Within MACE-MPA-0 (machine-learned potential), SiGe2N4 (I-42d) is found to have an energy of mixing from Si3N4 and Ge3N4 in the I-43d structure of 4.955 meV/atom.